Simulation summary

3C-gallium phosphide, antisite P on the Ga sublattice (P_Ga), charge +1, spin 1/2, about C3v symmetry, nucleus: P with 4 P at 2.25 to 2.57 Å, part of the defect, 2.57 Å from the atom with the most spin
functional: DD-PBE0 on HSE06 geometries
net spin on the atom (in its Voronoi cell): 0.168 electrons

wurtzite GaN in P63mc, Mn on Ga's site next to interstitial H, charge +1, spin 2, about Cs symmetry, nucleus: Mn with 4 N at 1.89 to 2.43 Å, 1 H at 1.94 Å and 2 Ga at 2.72 Å, part of the defect and with the most spin
functional: DD-PBE0 on HSE06 geometries
net spin on the atom (in its Voronoi cell): 3.637 electrons

monoclinic hafnium oxide, complex formed by Hf-site Sn and O-site F (Sn_Hf–F_O), charge 0, spin 1/2, on the O site with 3 Hf at a mean 2.08 Å, about C1 symmetry, nucleus: Sn with 5 O at 2.05 to 2.32 Å and 1 F at 2.34 Å, part of the defect and with the most spin
functional: HSE06
remark: this charge is never the stable one
net spin on the atom (in its Voronoi cell): 0.421 electrons
net s spin on the atom (in its PAW sphere): 0.525 electrons
net p spin on the atom (in its PAW sphere): 0.052 electrons
net d spin on the atom (in its PAW sphere): -0.001 electrons
net f spin on the atom (in its PAW sphere): 0.002 electrons

cubic Y2O3 in Ia-3, Ge on Y's site next to Ge on Y's site, charge +1, spin 1/2, on the Y site with 6 O at a mean 2.28 Å and the Y site with 6 O at a mean 2.28 Å, about C1 symmetry, nucleus: Y with 6 O at 2.22 to 2.48 Å, 3.69 Å from the atom with the most spin
functional: DD-PBE0 on HSE06 geometries
remark: this charge is never the stable one
net spin on the atom (in its Voronoi cell): 0.007 electrons

HZO in Pc, No. 7, complex formed by a H interstitial and Hf-site Al (H_i–Al_Hf), polar orthorhombic phase, Hf and Zr in alternate (001) planes, charge +1, spin 1/2, about C1 symmetry, nucleus: Hf with 7 O at 2.08 to 2.22 Å, 2.13 Å from the atom with the most spin
functional: r2SCAN on HSE06 geometries
remark: a lower, rearranged state exists
net spin on the atom (in its Voronoi cell): -0.015 electrons

alpha-alumina, Al-site Au (Au_Al), charge +1, spin 1/2, about C1 symmetry, nucleus: O with 3 Al at 1.84 to 2.00 Å and 1 Au at 2.16 Å, 2.16 Å from the atom with the most spin
functional: r2SCAN on HSE06 geometries
net spin on the atom (in its Voronoi cell): 0.223 electrons

diamond cubic silicon, complex formed by a Cr interstitial and a substitutional Au impurity (Cr_i–Au_Si), charge -1, spin 2, about Cs symmetry, nucleus: Si with 4 Si at 2.36 Å, 6.08 Å from the atom with the most spin, mean of 2 alike
functional: DD-PBE0 on HSE06 geometries
remark: sensitive to the k-mesh
net spin on the atom (in its Voronoi cell): -0.018 electrons

2H-aluminum nitride, complex formed by Al-site Zr and Al-site Hf (Zr_Al–Hf_Al), charge -1, spin 1/2, about Cs symmetry, nucleus: Zr with 5 N at 2.11 to 2.67 Å, part of the defect and with the most spin
functional: PBEsol on HSE06 geometries
net spin on the atom (in its Voronoi cell): 0.307 electrons

zinc-blende InP in F-43m, In on P's site, charge +1, spin 3/2, about Td symmetry, nucleus: In with 4 In at 2.84 to 2.85 Å, part of the defect and with the most spin
functional: DD-PBE0 on HSE06 geometries
net spin on the atom (in its Voronoi cell): 0.874 electrons

4H-SiC in P63mc, Si on C's site next to vanadium (V, which isn't a vacancy) on Si's site, 4H polytype, charge -1, spin 1, on the quasi-cubic site of C and the quasi-cubic site of Si, about C3v symmetry, nucleus: Si with 4 C at 1.83 to 1.94 Å and 1 V at 2.64 Å, 2.64 Å from the atom with the most spin, mean of 3 alike
functional: HSE06
net spin on the atom (in its Voronoi cell): 0.024 electrons
net s spin on the atom (in its PAW sphere): 0.002 electrons
net p spin on the atom (in its PAW sphere): -0.003 electrons
net d spin on the atom (in its PAW sphere): 0.010 electrons

bixbyite In2O3 in Ia-3, Bi on In's site, charge +1, spin 1/2, on the In site with 6 O at a mean 2.19 Å, about C2 symmetry, nucleus: Bi with 6 O at 2.17 to 2.25 Å, part of the defect and with the most spin
functional: PBEsol on HSE06 geometries
net spin on the atom (in its Voronoi cell): 0.159 electrons

α-quartz silica, complex formed by O-site S and Si-site Ge (S_O–Ge_Si), charge -1, spin 1/2, about C1 symmetry, nucleus: Ge with 3 O at 1.81 to 1.84 Å and 1 S at 2.39 Å, part of the defect and with the most spin
functional: HSE06
remark: a lower, rearranged state exists
net spin on the atom (in its Voronoi cell): 0.400 electrons
net s spin on the atom (in its PAW sphere): 0.195 electrons
net p spin on the atom (in its PAW sphere): 0.085 electrons
net d spin on the atom (in its PAW sphere): 0.010 electrons

zinc-blende GaAs in F-43m, interstitial Ir, charge +2, spin 1/2, about Cs symmetry, nucleus: Ga with 4 As at 2.46 to 2.47 Å, 4.14 Å from the atom with the most spin
functional: DD-PBE0 on HSE06 geometries
net spin on the atom (in its Voronoi cell): 0.020 electrons

rutile tin dioxide in P4_2/mnm, No. 136, complex formed by Sn-site Zn and Sn-site Ta (Zn_Sn–Ta_Sn), charge 0, spin 1/2, about Cs symmetry, nucleus: Ta with 6 O at 1.86 to 2.09 Å, part of the defect, 4.92 Å from the atom with the most spin
functional: HSE06
net spin on the atom (in its Voronoi cell): 0.000 electrons

monoclinic ZrO2 in P21/c, Mg on Zr's site next to Y on Zr's site, charge 0, spin 1/2, about C1 symmetry, nucleus: Zr with 7 O at 2.06 to 2.32 Å, 2.32 Å from the atom with the most spin
functional: DD-PBE0 on HSE06 geometries
net spin on the atom (in its Voronoi cell): -0.004 electrons

diamond (carbon), substitutional Y impurity (Y_C), charge 0, spin 1/2, about Cs symmetry, nucleus: Y with 12 C at 1.94 to 2.65 Å, part of the defect, 1.94 Å from the atom with the most spin
functional: DD-PBE0 on HSE06 geometries
net spin on the atom (in its Voronoi cell): 0.119 electrons

diamond-cubic Ge in Fd-3m, C on Ge's site next to a vacancy of Ge, at the measured lattice, charge -2, spin 1, about Cs symmetry, nucleus: Ge with 4 Ge at 2.44 to 2.48 Å, 3.55 Å from the atom with the most spin, mean of 2 alike
functional: HSE06
net spin on the atom (in its Voronoi cell): 0.044 electrons
net s spin on the atom (in its PAW sphere): 0.005 electrons
net p spin on the atom (in its PAW sphere): 0.026 electrons
net d spin on the atom (in its PAW sphere): 0.001 electrons

zinc blende SiGe, Si-site Zn (Zn_Si), an ordered alloy, charge -1, spin 1/2, about Cs symmetry, nucleus: Ge with 3 Si at 2.38 to 2.41 Å and 1 Zn at 2.39 Å, 3.93 Å from the atom with the most spin, mean of 2 alike
functional: PBEsol on HSE06 geometries
remark: probably depends on the cell's size
net spin on the atom (in its Voronoi cell): 0.023 electrons

rutile titanium dioxide in P4_2/mnm, No. 136, complex formed by O-site F and O-site F (F_O–F_O), charge 0, spin 1, about C2 symmetry, nucleus: Ti with 6 O at 1.91 to 2.00 Å, 3.56 Å from the atom with the most spin, mean of 2 alike
functional: r2SCAN on HSE06 geometries
net spin on the atom (in its Voronoi cell): 0.026 electrons

magnesium oxide in Fm-3m, No. 225, Mg-site Mn (Mn_Mg), charge +1, spin 2, about D4h symmetry, nucleus: Mn with 6 O at 1.98 to 2.17 Å, part of the defect and with the most spin
functional: PBEsol on HSE06 geometries
net spin on the atom (in its Voronoi cell): 3.594 electrons

beta-Si3N4 in P63/m, C on Si's site next to Ge on Si's site, charge +1, spin 1/2, about C1 symmetry, nucleus: Si with 4 N at 1.72 to 1.74 Å, 3.34 Å from the atom with the most spin
functional: PBEsol on HSE06 geometries
net spin on the atom (in its Voronoi cell): 0.002 electrons